Simulation summary

When tungsten selenide (WSe3) (space group Pm-3m) is calculated with LDA (VWN), the density of states N(E) averaged over approximately EF ± 0.2 eV is 0.690 states/eV per atom and the mean carrier speed at the Fermi energy is 5.976 10⁵ m/s.
When Co3Pd intermetallic (space group P-6m2) is calculated with DFT-PBEsol, the density of states N(E) averaged over approximately EF ± 0.2 eV is 0.983 states/eV per atom, the mean carrier speed at the Fermi energy is 3.016 10⁵ m/s, the degree of spin polarisation around EF is -66.91 % and the largest local magnetic moment (spin contribution) is 1.776 Bohr magnetons.